{"compound": "BaTiO3(010) [Amm2]/GaP(110) [F-43m] junction", "method": "r2SCAN+rVV10", "work of separation [J/m2]": 1.29, "shortest interatomic distance across the interface [Å]": 1.97, "interface dipole [eV]": -1.81}